Simulation summary

transition-state theory on RPBE//r²SCAN+rVV10 predicts that the etch step (*O)SiF(CH3)2 + HF(g) + NH3(g) → *OH + NH3(g) + SiF2(CH3)2(g) (HF breaking the last Si-O back bond, with NH3 as the proton's relay) on α-cristobalite SiO<sub>2</sub>(101) surface with 4.9 single silanols/nm² (lateral cell size: 1.63 nm²) (remark: r2SCAN+rVV10 missed its lab check on barriers; a barrierless path may exist; a higher saddle may lie on the way; a proton is already shared or passed in the adsorbed state) has a decadic logarithm of the barrier-crossing rate constant in s⁻¹ from the adsorbed state at 25 °C of -2.9, a decadic logarithm of the barrier-crossing rate constant in s⁻¹ from the adsorbed state at 250 °C of 3.9 and a decadic logarithm of the barrier-crossing rate constant in s⁻¹ from the adsorbed state at 600 °C of 7.6.